compound & space group & system & functional & result \\
\hline
CdZnS2 & P-4m2 & In on Cd's site & DFT-HSE06 & transition level above valence band (+1/0) 2.51 eV; transition level below conduction band (+1/0) 0.03 eV \\
γ-silicon nitride & #227 & Cr-on-Si substitution (Cr$_{Si}$), 8a position with (x, y, z) = (0.12, 0.12, 0.12) & r2SCAN with HSE06 band edges & transition level above valence band (-1/-2) 4.44 eV; transition level below conduction band (-1/-2) 0.31 eV \\